compound, space group, method, shear modulus [GPa], Young's modulus [GPa], Poisson ratio, density [g/cm³], hydrostatic bulk modulus [GPa], universal anisotropy index
ScMgHfAg, "P4mm, No. 99", r²SCAN, 37.9, 97.2, 0.28, 7.08, 74.1, 0.79
NbFeGa, "Imma, No. 74", r²SCAN, 105, 260, 0.23, 8.39, 162, 0.07
LaZrNi2As2, P-3m1, r²SCAN, 60.1, 156, 0.30, 7.55, 126, 0.20
Hf2GaN, "P63/mmc, No. 194", r²SCAN, 112, 276, 0.23, 11.9, 172, 0.08
NbNiRu, "Amm2, No. 38", r²SCAN, 94.4, 251, 0.33, 10.1, 244, 0.62
SrYPd2P2, "P-3m1, No. 164", r²SCAN, 44.5, 116, 0.30, 6.13, 94.0, 0.30
LaMn2O5, "Pbam, No. 55", r2SCAN+U, 74.5, 193, 0.30, 5.67, 155, 0.35
Ba2RhZnN, "P4/mmm, No. 123", r2SCAN+rVV10, 29.0, 75.1, 0.30, 6.11, 55.8, 3.2
Ni3Ti2Te3O16, "Cm, No. 8", r2SCAN+U, 53.5, 135, 0.27, 5.22, 86.0, 0.92
La2PtAu2, C2/m, r²SCAN, 20.9, 56.8, 0.36, 11.4, 61.1, 1.3
Ti4TaB6, "Cmmm, No. 65", r²SCAN, 219, 504, 0.15, 6.52, 240, 0.12
Ta6VMo5, "Immm, No. 71", r²SCAN, 86.4, 230, 0.33, 13.5, 227, 0.30
aragonite-type NdBO3, -, r²SCAN, 58.2, 151, 0.30, 5.74, 120, 0.72
RbLiZnO2, "I-4m2, No. 119", r²SCAN, 26.5, 68.7, 0.30, 4.51, 55.3, 4.1
quadruple perovskite NaCu3V4O12, -, r²SCAN, 126, 322, 0.27, 5.37, 238, 0.17
Pd4Au3Sn, "I4/mmm, No. 139", r²SCAN, 37.5, 104, 0.39, 14.3, 162, 2.5
Sr4Pd2Al3, C2/m, r²SCAN, 17.3, 44.4, 0.28, 4.18, 33.6, 1.0
PdAuSi, "F-43m, No. 216", r²SCAN, 34.7, 97.0, 0.40, 11.1, 156, 0.06
NH5VSe2O7, "P21/m, No. 11", r2SCAN+U, 18.5, 48.1, 0.30, 3.42, 31.6, 4.8
Y3NiGa5, "P-62m, No. 189", r²SCAN, 64.9, 157, 0.21, 6.51, 90.5, 0.33
Ca2Zn3In, Cm, r²SCAN, 30.2, 75.2, 0.24, 4.86, 48.7, 0.40
Cs2SnI6, "Fm-3m, No. 225", r2SCAN+rVV10, 7.4, 18.8, 0.28, 4.86, 14.0, 0.87
Sr2Mg3Zn2, "C2/m, No. 12", r²SCAN, 15.5, 39.9, 0.29, 3.31, 30.4, 1.4
BaLaIn, "P4/nmm, No. 129", r²SCAN, 12.2, 31.0, 0.28, 5.25, 22.8, 0.33